First-principles data

Within HSE06 at r²SCAN's lattice, the B_Ga–Mn_Ga pair in α-gallium nitride (q = 0, point group C1) is found to have a ⟨d(B–N)⟩ over 4 N neighbors of the defect B of 1.656 Å.